Simulation summary

Formula; Space group; System; Method; Remark; E_vac − EF [eV]
Mg2Ag3In; P-3m1; (11-20) surface, 4.7 Å film; r²SCAN+D3(BJ)-ATM; -; 4.01
monoclinic TiMo₂NbC₄(010); C2/m, No. 12; 4.6 Å film; PBEsol; -; 4.20
NiAu2Zn3; -; (101) film, about 9 Å thick (on the ordered crystal's own axes), with Pd for the outermost Au; PBEsol; -; 4.45
tetragonal Nb₄CrN₅(001); I4/m, No. 87; 8.6 Å film; optPBE-vdW; -; 3.37
tetragonal CoGe₂(101); I4/mcm, No. 140; 9.4 Å film; HSE06; -; 4.65
Sc2SbBi; Pbcm; (010) surface, 7.2 Å film; HSE06; -; 4.60
hexagonal V₄GaGeC₂(112̄0); P6̄m2, No. 187; 5.9 Å film; r²SCAN+D3(BJ); -; 4.05
tetragonal Ir₃RhAl₄(100); I4/mmm, No. 139; 6.3 Å film; HSE06; -; 4.99
FeNi5; P4/mmm; (110) surface, 3.5 Å film; r²SCAN+rVV10; -; 4.92
cubic CrIrGa₂(110); Fm3̄m, No. 225; 4.3 Å film; PBEsol+SOC; -; 4.73
cubic HfCoNiIn(110); F4̄3m, No. 216; 6.6 Å film; r2SCAN; doubtful; 4.35
tetragonal V₅W₄Cr(101); P4/mmm, No. 123; 11.8 Å film; PBEsol; -; 4.00
monoclinic Mg₂Pd₃Zn₄(010); C2/m, No. 12; 3.9 Å film; PBEsol; -; 3.39
tetragonal Ni₅Cu(110); P4/mmm, No. 123; 5.2 Å film; HSE06; -; 4.21
rhombohedral HfTe₂; R3̄m, No. 166; two-dimensional structure, 2 layers; GAM; doubtful; 4.57
tetragonal Ag₂CuInS₄(100); I4̄, No. 82; 14.0 Å film; HSE06; -; 5.72
TiSn₂S₆; -; Nb_{Ti} center in a sheet, 1 in 4; TM; -; 6.07
monoclinic Hf₂VTe₆; C2/m, No. 12; two-dimensional structure, 2 layers; rVV10; -; 5.15
cubic MgZrPtPd(110); F4̄3m, No. 216; 9.2 Å film; r²SCAN+D3(BJ)+SOC; -; 4.00
tetragonal Pt₂AuGa₂(100); P4/mbm, No. 127; 11.1 Å film; MS-B86bl; -; 4.87
trigonal TaTi₂C₃(101̄0); P3̄m1, No. 164; 10.7 Å film; PBEsol; -; 4.06
MnAgAl2; P4/mmm; (110) surface, 3.9 Å film; MS-B86bl; -; 4.23
tetragonal Y₅Te(110); P4/mmm, No. 123; 8.0 Å film; PBEsol; -; 3.11
monoclinic Sc₆PAs₅(010); C2/m, No. 12; 5.7 Å film; SG4; -; 4.13
hexagonal MoGe₂(112̄0); P6₂22, No. 180; 8.8 Å film; AM05; -; 4.14
YRh2GaSi; P4/nmm; (100) surface, 6.1 Å film; r²SCAN+SOC; -; 4.15
trigonal Pt₂Au(0001); P3̄m1, No. 164; 7.0 Å film; HSE06; doubtful: the k-mesh, or the interpolation on it, may be too coarse; 6.11
Au2In; I4/mcm; (101) surface, 11.4 Å film; GAM; -; 4.35
orthorhombic BaCu₂Al(010); Pmmn, No. 59; 13.9 Å film; TM; -; 3.42
orthorhombic Y₂PdGe(010); Amm2, No. 38; 11.6 Å film; r²SCAN+SOC; -; 3.34
hexagonal CoMoAs₂(101̄0); P6₃/mmc, No. 194; 5.9 Å film; r²SCAN+rVV10; -; 4.79
MgPdGa; -; (101̄0)-oriented film, about 8 Å thick (on the ordered crystal's own axes), with Y for the outermost Ga; HSE06; -; 3.52